Computed values

fluorinated (001) surface of monoclinic HfO2 with a bridging F coverage of 7.6 nm⁻², surface Hf atom (bonded to 4 O and 2 F, and to S of the adsorbate; 1.0 Å below the adsorbate-free surface's top heavy atom) beside intact adsorbed EtSH, adsorbed at an areal density of 0.95/nm² by r2SCAN+rVV10 (remark: one of several forms of this termination; the surface is metastable, as it has a lower form) → smallest bonded Hf–O distance 1.94 Å, longest Hf–O bond length 2.25 Å, smallest bonded Hf–F distance 2.10 Å, longest Hf–F bond length 2.17 Å, Hf–S bond length to the adsorbate 2.75 Å